Calculated properties

Na2LiNpCl8 (P2/m) | r²SCAN+U | ΔHf -1.82 eV per atom